crystal  space group  system  theory  hole effective mass (harmonic mean over directions) [m0]  strain energy [meV/atom]  direction-averaged in-plane stress σ_ip (positive for tension) [GPa]
Cd2Zn4S3Te3  Cm  +3% biaxial strain in the (001) plane  DFT-PBE  0.203  10.12  1.993